{"formula": "Cs₂InScBr₆", "sg": "Fm3̄m", "xc": "r²SCAN", "Poisson's ratio (Hill average)": 0.335}
{"formula": "ThRu₂Sn₂", "sg": "I4/mmm", "xc": "r²SCAN", "density [g/cm³]": 10.33, "mean distance to the nearest neighbour [Å]": 2.757, "lattice constant a [Å]": 4.532, "lattice constant c [Å]": 10.51, "mean distance from the Sn site to its 5 nearest neighbours [Å]": 2.622}
{"formula": "lanthanum yttrium oxide", "sg": "P3m1", "case": "+4.5% biaxial strain in (101̄0), no Poisson relaxation", "xc": "r²SCAN", "energy relative to the unstrained cell [meV/atom]": 45.18, "mean in-plane stress, positive in tension [GPa]": 9.950}
{"formula": "EuGeN₂", "sg": "P3m1", "case": "under uniaxial strain of +2.4% in the [11̄00] direction", "xc": "GGA-PBEsol", "mean transverse strain [%]": -0.860}
{"formula": "Cd₃SeTe₂", "sg": "C222", "case": "(100) biaxial strain, ε = -4.5%", "xc": "r²SCAN", "volume [Å³ per atom]": 28}
{"formula": "tantalum pentoxide", "sg": "Pmm2", "case": "(001) biaxial strain, ε = +1%", "xc": "r²SCAN", "calculated band gap [eV]": 2.3, "expt.": "unstrained Ta2O5 (phase not stated): band gap 4.0 eV"}
{"formula": "PtBiSb", "sg": "R3", "case": "(0001) biaxial strain, ε = -1%", "xc": "GGA-PBEsol", "volume [Å³ per atom]": 24}
{"formula": "cadmium selenide", "case": "ultrathin sheet", "xc": "rev-vdW-DF2", "electron affinity [eV]": 4.8}